First-principles data

With MACE-MPA-0 (machine-learned potential), we obtain for Ti$_2$Au$_2$C (space group R$\bar{3}$m, #166) a shear modulus (VRH average) of 40.89 GPa, an E$_{Hill}$ of 110.2 GPa, a single-crystal elastic constant C11 of 190.5 GPa, a single-crystal elastic constant C12 of 85.59 GPa, a single-crystal elastic constant C13 of 90.69 GPa and a single-crystal elastic constant C33 of 172.3 GPa. With PET-MAD-S 1.6 (machine-learned potential), we obtain for TiMoAuAl$_5$ (space group Pmm2, #25) a shear modulus (VRH average) of 83.95 GPa, an E$_{Hill}$ of 206.4 GPa, a ν$_H$ of 0.229, an isotropic aggregate V$_P$ of 6.097 km s⁻¹, a polycrystalline transverse sound velocity of 3.615 km s⁻¹ and a Debye temperature from elastic wave velocities of 479.4 K. Calculations on RbK2P (space group Pm-3m) with SevenNet-l3i5 (machine-learned potential) yield a shear modulus (VRH average) of 4.09 GPa, an E$_{Hill}$ of 10.72 GPa, a maximum phonon frequency at Γ (simulation cell) of 222.4 cm-1, an energy relative to the ordered Fm$\bar{3}$m structure of 87.23 meV/atom, a ν$_H$ of 0.309 and an isotropic aggregate V$_P$ of 2.724 km s⁻¹. Calculations on Ta$_3$Ni (space group Pm$\bar{3}$n, #223) (on the lattice of Ta3Ru) with r²SCAN yield a shear modulus (VRH average) of 91.98 GPa, an E$_{Hill}$ of 236.0 GPa, a single-crystal elastic constant C11 of 368.9 GPa, a single-crystal elastic constant C12 of 87.24 GPa, a single-crystal elastic constant C44 of 68.71 GPa and a largest on-site spin moment of 0.000 Bohr magnetons. With r²SCAN, we obtain for CdHg$_3$S$_4$ (space group P$\bar{4}$3m, #215) (on the lattice of MgHg3S4) a shear modulus (VRH average) of 13.38 GPa, an E$_{Hill}$ of 37.65 GPa, a single-crystal elastic constant C11 of 76.90 GPa, a single-crystal elastic constant C12 of 62.89 GPa and a single-crystal elastic constant C44 of 20.60 GPa. With SevenNet-l3i5 (machine-learned potential), we obtain for MnSiN$_2$ (manganese silicon nitride) (space group P6$_3$/mmc, #194) (remark: not the ground state; doubtful: it relaxed to a cell whose proportions differ from the given one's by over 8%) a shear modulus (VRH average) of 56.31 GPa, an E$_{Hill}$ of 150.4 GPa, a single-crystal elastic constant C11 of 165.1 GPa, a single-crystal elastic constant C12 of 80.07 GPa, a single-crystal elastic constant C13 of 140.1 GPa and a single-crystal elastic constant C33 of 586.6 GPa. Calculations on LuTlSe2 (space group R-3m) with r²SCAN yield a shear modulus (VRH average) of 26.51 GPa, an E$_{Hill}$ of 66.29 GPa, a single-crystal elastic constant C11 of 82.47 GPa, a single-crystal elastic constant C12 of 22.04 GPa and a single-crystal elastic constant C13 of 28.14 GPa. With CHGNet 0.3.0 (machine-learned potential), we obtain for CdNi$_3$O$_4$ (space group Pm$\bar{3}$n, #223) a shear modulus (VRH average) of 40.68 GPa, an E$_{Hill}$ of 107.1 GPa, a single-crystal elastic constant C11 of 187.6 GPa, a single-crystal elastic constant C12 of 51.92 GPa, a single-crystal elastic constant C44 of 28.50 GPa and a ν$_H$ of 0.316. With MACE-MPA-0 (machine-learned potential), we obtain for Y$_6$ScInN$_8$ (space group P2/m, #10) a shear modulus (VRH average) of 109.6 GPa, an E$_{Hill}$ of 266.4 GPa, a ν$_H$ of 0.215, an isotropic aggregate V$_P$ of 7.155 km s⁻¹, a polycrystalline transverse sound velocity of 4.309 km s⁻¹ and a Debye temperature from elastic wave velocities of 586.4 K. Calculations on TaNbAs2 (space group Imm2) with PET-OMat-S (machine-learned potential) yield a shear modulus (VRH average) of 90.52 GPa, an E$_{Hill}$ of 230.3 GPa, a ν$_H$ of 0.272, an isotropic aggregate V$_P$ of 5.400 km s⁻¹, a polycrystalline transverse sound velocity of 3.022 km s⁻¹ and a Debye temperature from elastic wave velocities of 384.0 K. With GGA-PBEsol, we obtain for Rb5AgO2Te (space group P4/mmm) (on the lattice of Cs5AgO2Te) a shear modulus (VRH average) of 7.13 GPa, an E$_{Hill}$ of 17.63 GPa, a single-crystal elastic constant C11 of 20.19 GPa, a single-crystal elastic constant C12 of 3.52 GPa and a single-crystal elastic constant C13 of 6.93 GPa. With GGA-PBEsol, we obtain for PtZr$_3$S$_6$Se$_2$ (space group R$\bar{3}$m, #166) a shear modulus (VRH average) of 22.83 GPa, an E$_{Hill}$ of 57.75 GPa, a single-crystal elastic constant C11 of 77.07 GPa, a single-crystal elastic constant C12 of 23.50 GPa, a single-crystal elastic constant C13 of 22.38 GPa and a single-crystal elastic constant C33 of 78.01 GPa. With PET-OMat-S (machine-learned potential), we obtain for Ba$_2$MgHgO$_4$ (space group P2/m, #10) a shear modulus (VRH average) of 10.39 GPa, an E$_{Hill}$ of 28.90 GPa, a ν$_H$ of 0.391, an isotropic aggregate V$_P$ of 3.468 km s⁻¹, a polycrystalline transverse sound velocity of 1.466 km s⁻¹ and a Debye temperature from elastic wave velocities of 170.6 K. Calculations on BeMg$_3$Se$_2$Te$_2$ (space group Pmm2, #25) with r²SCAN yield a shear modulus (VRH average) of 18.98 GPa, an E$_{Hill}$ of 50.37 GPa, a ν$_H$ of 0.327, an isotropic aggregate V$_P$ of 4.411 km s⁻¹ and a polycrystalline transverse sound velocity of 2.237 km s⁻¹. With SevenNet-0 (machine-learned potential), we obtain for orthorhombic ordered K$_{0.25}$Rb$_{0.75}$I (space group Cmmm, #65) a shear modulus (VRH average) of 2.85 GPa, an E$_{Hill}$ of 7.87 GPa, a ν$_H$ of 0.378, an isotropic aggregate V$_P$ of 2.112 km s⁻¹, a polycrystalline transverse sound velocity of 0.934 km s⁻¹ and a Debye temperature from elastic wave velocities of 84.67 K. Calculations on FeCoPt$_4$ (space group P2$_1$/m, #11) with PET-OMat-S (machine-learned potential) yield a shear modulus (VRH average) of 77.61 GPa, an E$_{Hill}$ of 190.4 GPa, a ν$_H$ of 0.227, an isotropic aggregate V$_P$ of 3.580 km s⁻¹, a polycrystalline transverse sound velocity of 2.129 km s⁻¹ and a Debye temperature from elastic wave velocities of 288.0 K. Calculations on Hf2Ni4ZnAl (space group P-3m1) with SevenNet-0 (machine-learned potential) yield a shear modulus (VRH average) of 36.73 GPa, an E$_{Hill}$ of 102.3 GPa, a single-crystal elastic constant C11 of 203.6 GPa, a single-crystal elastic constant C12 of 138.5 GPa, a single-crystal elastic constant C13 of 126.9 GPa and a single-crystal elastic constant C33 of 236.4 GPa. Calculations on SiSe$_2$ (silicon diselenide) (space group I$\bar{4}$2d, #122) with DFT-LDA yield a shear modulus (VRH average) of 16.03 GPa, an E$_{Hill}$ of 40.09 GPa, a single-crystal elastic constant C11 of 51.51 GPa, a single-crystal elastic constant C12 of -0.67 GPa and a single-crystal elastic constant C13 of 28.33 GPa. With PET-OMat-S (machine-learned potential), we obtain for RuPd3Ir2Si3 (space group Amm2) (on the lattice of RuPd3Ni2Si3) a shear modulus (VRH average) of 80.69 GPa, an E$_{Hill}$ of 222.7 GPa, a ν$_H$ of 0.380, an isotropic aggregate V$_P$ of 5.803 km s⁻¹, a polycrystalline transverse sound velocity of 2.552 km s⁻¹ and a Debye temperature from elastic wave velocities of 362.6 K. With SevenNet-0 (machine-learned potential), we obtain for LaIrAl$_6$ (space group P4/mmm, #123) a shear modulus (VRH average) of 24.73 GPa, an E$_{Hill}$ of 68.08 GPa, a single-crystal elastic constant C11 of 139.4 GPa, a single-crystal elastic constant C12 of 64.18 GPa, a single-crystal elastic constant C13 of 73.23 GPa and a single-crystal elastic constant C33 of 127.2 GPa. Calculations on In$_3$GaP$_4$ (space group I$\bar{4}$2m, #121) with PET-OMat-S+D3(BJ) (machine-learned potential) yield a shear modulus (VRH average) of 33.86 GPa, an E$_{Hill}$ of 87.32 GPa, a single-crystal elastic constant C11 of 98.23 GPa, a single-crystal elastic constant C12 of 54.66 GPa, a single-crystal elastic constant C13 of 54.79 GPa and a single-crystal elastic constant C33 of 97.83 GPa. Calculations on Ru$_4$Ni$_3$ (space group I4/mmm, #139) with PET-OMat-S (machine-learned potential) yield a shear modulus (VRH average) of 123.4 GPa, an E$_{Hill}$ of 316.3 GPa, a single-crystal elastic constant C11 of 441.0 GPa, a single-crystal elastic constant C12 of 100.3 GPa, a single-crystal elastic constant C13 of 195.9 GPa and a single-crystal elastic constant C33 of 309.7 GPa. Calculations on Ti$_5$Pb (space group Cmmm, #65) with MACE-MPA-0 (machine-learned potential) (remark: doubtful: it relaxed to a cell whose proportions differ from the given one's by over 8%) yield a shear modulus (VRH average) of 35.91 GPa, an E$_{Hill}$ of 97.11 GPa, a ν$_H$ of 0.352, an isotropic aggregate V$_P$ of 4.832 km s⁻¹, a polycrystalline transverse sound velocity of 2.308 km s⁻¹ and a Debye temperature from elastic wave velocities of 293.1 K. With rigid-ion Morse (force field), we obtain for BaSrZn4O6 (space group C2/m) (remark: doubtful: it relaxed to a cell whose proportions differ from the given one's by over 8%) a shear modulus (VRH average) of 42.41 GPa, an E$_{Hill}$ of 104.5 GPa, a ν$_H$ of 0.232, an isotropic aggregate V$_P$ of 4.438 km s⁻¹, a polycrystalline transverse sound velocity of 2.623 km s⁻¹ and a Debye temperature from elastic wave velocities of 367.2 K. With PET-MAD-S 1.6 (machine-learned potential), we obtain for Ti$_5$Zn$_2$Al (space group I4/mmm, #139) a shear modulus (VRH average) of 54.35 GPa, an E$_{Hill}$ of 139.4 GPa, a single-crystal elastic constant C11 of 160.6 GPa, a single-crystal elastic constant C12 of 71.68 GPa, a single-crystal elastic constant C13 of 88.69 GPa and a single-crystal elastic constant C33 of 140.8 GPa. Calculations on La$_2$Pd$_4$CuGa$_3$ (space group P$\bar{4}$m2, #115) with PET-OMat-S (machine-learned potential) yield a shear modulus (VRH average) of 11.91 GPa, an E$_{Hill}$ of 34.30 GPa, a single-crystal elastic constant C11 of 114.7 GPa, a single-crystal elastic constant C12 of 74.04 GPa, a single-crystal elastic constant C13 of 90.95 GPa and a single-crystal elastic constant C33 of 120.0 GPa. With SevenNet-0 (machine-learned potential), we obtain for CaIn$_2$SnO$_6$ (space group R$\bar{3}$, #148) a shear modulus (VRH average) of 47.33 GPa, an E$_{Hill}$ of 121.2 GPa, a single-crystal elastic constant C11 of 223.8 GPa, a single-crystal elastic constant C12 of 94.62 GPa, a single-crystal elastic constant C13 of 41.69 GPa and a single-crystal elastic constant C33 of 106.0 GPa. Calculations on Mg2Hf4CN (space group P-3m1) with PET-OMAD-S (machine-learned potential) yield a shear modulus (VRH average) of 58.21 GPa, an E$_{Hill}$ of 145.4 GPa, a single-crystal elastic constant C11 of 206.1 GPa, a single-crystal elastic constant C12 of 65.72 GPa, a single-crystal elastic constant C13 of 45.42 GPa and a single-crystal elastic constant C33 of 155.8 GPa. Calculations on Mn$_3$Co$_4$Ge (space group P4/mmm, #123) with SevenNet-l3i5 (machine-learned potential) (remark: doubtful: it relaxed to a cell whose proportions differ from the given one's by over 8%) yield a shear modulus (VRH average) of 61.72 GPa, an E$_{Hill}$ of 162.1 GPa, a single-crystal elastic constant C11 of 172.4 GPa, a single-crystal elastic constant C12 of 106.3 GPa, a single-crystal elastic constant C13 of 152.5 GPa and a single-crystal elastic constant C33 of 215.4 GPa. Calculations on ZnIrF6 (space group P-31c) with r²SCAN yield a shear modulus (VRH average) of 21.94 GPa, an E$_{Hill}$ of 57.17 GPa, a single-crystal elastic constant C11 of 63.06 GPa, a single-crystal elastic constant C12 of 31.73 GPa, a single-crystal elastic constant C13 of 40.07 GPa and a single-crystal elastic constant C33 of 100.7 GPa. Calculations on Ca5PdAu4 (space group P4/mmm) with PET-OMAD-S (machine-learned potential) yield a shear modulus (VRH average) of 23.37 GPa, an E$_{Hill}$ of 61.52 GPa, a single-crystal elastic constant C11 of 79.59 GPa, a single-crystal elastic constant C12 of 44.08 GPa, a single-crystal elastic constant C13 of 43.86 GPa and a single-crystal elastic constant C33 of 78.90 GPa. Calculations on AmCl$_2$ (space group P2$_1$/c, #14) with r²SCAN yield a shear modulus (VRH average) of 11.64 GPa, an E$_{Hill}$ of 29.81 GPa, a largest on-site spin moment of 6.558 Bohr magnetons, a ν$_H$ of 0.281, an isotropic aggregate V$_P$ of 2.496 km s⁻¹ and a polycrystalline transverse sound velocity of 1.378 km s⁻¹.